## C$_{11}$H$_{20}$N$_2$O$_3$ (P1, no. 1)
HSE06+D3(BJ) results
calculated bandgap energy: 6.31 eV

## Sc$_4$Bi$_3$Se (Pm$\bar{3}$m, no. 221), Immm ordering, 50% unlike pairs
DFT-r2SCAN results
calculated bandgap energy: 0.00 eV

## In2Se (P63/mmc)
DFT-PBEsol results
calculated bandgap energy: 0.00 eV

## Rb4PtAs2 (R-3m), at 6 GPa
DFT-PBEsol results
calculated bandgap energy: 0.00 eV